First-principles data

Compound, Symmetry, Theory, Mean distance from the Ta site to its 12 nearest neighbours [Å]
Co₃Ir₃Ta₂, Pm, r2SCAN, 2.685